Q: What does HSE06-D3//r2SCAN+rVV10 give for AlMe2(OiPr) adsorbed on bare monoclinic HfO2(-111) (molecular adsorption, coverage 0.76 nm⁻²) (remark: not checked against measurements; counts from the monomer, though the vapour can be largely dimers)?
A: The binding energy to the surface (negative if bound) is -3.62 eV.

Task: estimate the r2SCAN-D4/SMD//B3LYP-D4 result for the aqueous cleavage of the B-O bond of B(OH)2-OPO(OH)2 (a cluster model of borophosphosilicate glass) by OH⁻ (3 additional explicit water molecules, 1 M etchant, associative mechanism) (remark: this method missed its lab check).
Answer: reactant-complex free energy at 25 °C, referenced to the free reactants -90.3 kJ mol⁻¹, ΔG of TS1 for B-O bond formation at 25 °C with respect to the separate reactants -62.3 kJ mol⁻¹, free-energy difference at 25 °C (first intermediate, an adduct, minus separated reactants) -74.3 kJ mol⁻¹, relative Gibbs energy of the adduct INT2 (25 °C, separated reactants as zero) -78.0 kJ mol⁻¹, Gibbs free energy change from the isolated reactants to transition state 3 (boron–oxygen bond scission) at 25 °C -63.0 kJ mol⁻¹ and free energy of the product complex with respect to the isolated reactants at 25 °C -103.8 kJ mol⁻¹

Q: What does RPBE//rev-vdW-DF2 give for the reaction H$_2$O* + Cl* → HCl* + OH* on Al-terminated Al$_3$Ta(110) (remark: not checked against measurements)?
A: The ΔE$_r$ (each adsorbed species calculated separately) is 0.42 eV.

Q: What does RPBE on r2SCAN+rVV10 geometries give for one Hf atom on substrate-free graphene with a V$_6$ hole (one C6 ring removed) and one H attached to each of its 6 rim atoms (remark: not checked against measurements; a trap on the path costs more to leave)?
A: The through-plane migration barrier across the sheet from the landing site is 0.81 eV.

Q: What does r2SCAN+rVV10 give for Sr-doped tetragonal (P42/nmc) HfO$_2$ with Sr on 3.12% of cation sites and compensating vacancies on 1.56% of O sites (Hf$_{31}$SrO$_{63}$ SQS supercell, one configuration, matched to the polar phase's (111) plane at +1% biaxial strain, own lowest-energy orientation) (remark: the tetragonal cell is distorted, and is tetragonal only on average)?
A: The average Born effective charge of Sr is 2.61 e, the average Born effective charge of Hf is 5.18 e and the average Born effective charge of O is -2.59 e.

Q: What does HSE06+D3(BJ)//r2SCAN+rVV10 give for an individual copper atom on a bare (0001)-oriented alpha-Al$_2$O$_3$ substrate (unreacted with the surface) (remark: the same calculation in r2SCAN+rVV10 missed its lab check)?
A: The atomic binding energy to the surface, referenced to the atom in vacuum (positive if bound) is 1.07 eV.

Q: What does PBEsol ΔSCF on HSE06 geometries give for an O atom (bonded to 1 H at 0.97 Å and 2 In at 2.17 to 2.18 Å; bonded to the added H; 5.6 Å into the amorphous In2O3 from the interface) at an O vacancy with added 2 H (charge +4; 2.1 Å into the amorphous In2O3 from the interface) in a stack of amorphous HfO$_2$/amorphous In$_2$O$_3$ heterostructure (remark: atoms' shifts narrowly missed their lab check; one small model of the interface; the passivant doesn't stay bonded at the defect)?
A: The O 1s core-electron binding energy shift (ΔCEBE), zeroed at the interior average of the amorphous In$_2$O$_3$ film without the defect is 2.25 eV, the initial-state contribution to the O 1s core-level shift relative to the mean line position inside defect-free amorphous In$_2$O$_3$ is 1.45 eV and the screening contribution to the O 1s binding-energy shift with respect to the average inside the a-In$_2$O$_3$ without the defect is 0.80 eV.

Q: What does ωB97M-V//ωB97X-D3(BJ) (ωB97X-V for some structures) give for the gas-phase oxidative-addition pathway from Ru(C$_6$H$_6$) + H$_2$O to RuH(C$_6$H$_6$)(OH) (remark: this method missed its lab check on transition metals' reaction enthalpies)?
A: The enthalpy change from reactants to products at 298 K is -141.0 kJ mol⁻¹, the Gibbs free energy of reaction at 100 °C and 1 bar is -84.3 kJ mol⁻¹, the Gibbs free energy of reaction at 200 °C and 1 bar is -68.7 kJ mol⁻¹, the Gibbs free energy of reaction at 300 °C and 1 bar is -53.2 kJ mol⁻¹ and the Gibbs free energy of reaction at 400 °C and 1 bar is -37.9 kJ mol⁻¹.

Q: What does rev-vdW-DF2 give for S/2H-WS$_2$ (adatom on a free-standing monolayer, ε$_{xx}$ = ε$_{yy}$ = +2%)?
A: The stable charge state at midgap Fermi level is 0.00 e.

Task: estimate the ωB97M-V without VV10//ωB97X-D3(BJ) result for gaseous Sn(dmamp) (name: (1-dimethylamino-2-methyl-2-propoxo)tin) (remark: not checked against measurements).
Answer: static isotropic electronic polarizability α$_{iso}$ 20.6 Å^3

Q: What does transition-state theory on r2SCAN+rVV10 (no better than guessing on published processes) give for the initial uptake of RuO4 with no inhibitor on bare TiN(100) versus amorphous SiO2 with 4.1 OH per nm² (precursor at 10 Pa) (remark: this method missed its lab check on sticking probabilities; first steps on ideal surfaces, not a film's selectivity; one patch of a glass that a learned potential made; the limits are for a further step that takes 1 s or no time; the slab has a lower form; this approach missed its lab check on selectivity; uptake on TiN(100) may be too high)?
A: The lower-bound log₁₀ uptake-rate ratio, TiN(100)/SiO$_2$, at 150 °C is 11.3, the lower-bound log₁₀ uptake-rate ratio, TiN(100)/SiO$_2$, at 250 °C is 10.0, the lower-bound log₁₀ uptake-rate ratio, TiN(100)/SiO$_2$, at 350 °C is 9.1, the upper limit of log10 of the uptake rate on TiN(100) over that on SiO$_2$ at 150 °C is 23.4, the upper limit of log10 of the uptake rate on TiN(100) over that on SiO$_2$ at 250 °C is 22.0 and the upper limit of log10 of the uptake rate on TiN(100) over that on SiO$_2$ at 350 °C is 21.1.

Task: estimate the r2SCAN+rVV10 result for atomic Cl adsorbed on fluorinated wurtzite ZnO(10-10), with 11.9 F per nm² (θ = 0.75 nm⁻²) (remark: not checked against measurements; the gap nearly closes, so it's sensitive to the cell and method; the surface is metastable, as it has a lower form; a bond of the surface opens).
Answer: binding energy to the surface (negative if bound) -1.52 eV and adsorption energy per half Cl$_2$ molecule consumed, free Cl$_2$ as reference -0.21 eV